Q: What does r2SCAN meta-GGA give for La5Pt2Si2 in Cmce, No. 64?
A: The net spin magnetic moment including spin–orbit interaction is 0.57 μB per formula unit.

Q: What does r2SCAN meta-GGA give for K6PtF12 in R-3, No. 148?
A: The net spin magnetic moment including spin–orbit interaction is 1.95 μB per formula unit.